a Cs2BaCd2Se4(010) slab in C2/m, #12 (6.7 Å film) was studied in HISS+SOC, where its E_vac − E_CBM equals 2.56 eV. Within DFT-PBEsol, the (001) surface of KZrF5 in Immm (9.1 Å film) is found to have a surface energy of 0.15 J/m². Ge substituting for In in BaCu3InS4 in Ama2 (1 in 4) was studied in r2SCAN+SOC (remark: doubtful: it includes the strain energy of another functional's geometry), where its energy of substitution equals 1.78 eV. a Cs4TeHI(100) slab in I4mm, #107 (8.5 Å film) was studied in DFT-HSE06, where its E_vac − E_CBM equals 1.65 eV. Within r2SCAN+D3(BJ), Y3Ga2Sn2 in C2/m is found to have a formation enthalpy of -0.82 eV atom⁻¹. a Cu3Sn2Bi(10-10) slab in P6_3/mmc, #194 (7.3 Å film) was studied in r2SCAN+SOC, where its WF equals 4.39 eV. Within DFT-r2SCAN, Cd replacing Ca (11-fold site) in Ca3SiO in Imma, #74 (1 in 18) is found to have a cell parameter a of 6.596 angstrom, a cell parameter along the b axis of 9.419 angstrom, a length of lattice vector c of 6.660 angstrom, a mean distance between the dopant and its 2 nearest neighbours of 2.538 angstrom and a relative change in mean atomic volume of -0.276 %. BaAg2VSe4 in I222, #23 was studied in DFT-PBEsol, where its N(E) within ~0.4 eV of EF equals 0.342 states/eV per atom, its spin polarisation of the electronic states near the Fermi level equals 86.91 % and its highest spin magnetic moment among all atomic sites equals 1.086 Bohr magnetons. In4GaTe4Se in Imm2, #44 was studied in DFT-HSE06, where its computed band-gap energy equals 0.00 eV. Within MACE-MPA-0 (machine-learned potential), Cs2PdH2 in I4/mmm, #139 is found to have a single-crystal elastic constant C44 of 0.34 GPa and a ν (Hill average) of 0.387. V12As3P in Fm-3, #202 was studied in DFT-PBEsol, where its volume equals 12.6 Å3/atom. The neutral Y self-interstitial in Y3RhSi3 in P-1, #2 (28-atom cell) was studied in DFT-r2SCAN, where its N(E) within ~0.4 eV of EF equals 0.488 states/eV per atom.